First-principles data

compound & space group & case & functional & remark & total magnetization of the cell [Bohr magnetons] & max. atomic spin moment ms [Bohr magnetons] \\
\hline
Mg3ZnF8 & Immm & neutral F vacancy (site 1 of 3), 36-atom cell & RPBE & - & 1 & 0.018 \\
Br2Cl3Li5 & R-3m & sulfur substitutional on bromine, 1 in 8 & r2SCAN+rVV10 & doubtful: the moment doesn't fit the electron count, so bands are partly filled on this k-mesh & 0.778 & 0.364 \\
MgO2Zn & R-3m & neutral vacant magnesium site, 28-atom cell & DFT (PBEsol) & doubtful: the moment doesn't fit the electron count, so bands are partly filled on this k-mesh & 1.693 & 0.135 \\
Al2O3 & R-3 & phosphorus substitutional on oxygen, 1 in 24 & mBJ & - & 1 & 0.431 \\